DFT results

Within PBE0@PBE, a sheet of AlSe is found to have an ionization energy of 6.71 eV.